formula; space group; system; method; result
rhombohedral Bi2Sb2Se3Te3; No. 160; -3% biaxial strain in the (0001) plane, other dimensions held; PBE+D4; "strain energy 19.92 meV/atom; average in-plane normal stress (+ tensile, − compressive) -3.806 GPa"
LiAsO2; P4mm; on the lattice of LiSbO2; GW (G₀W₀@PBE); calculated band gap E_g 1.94 eV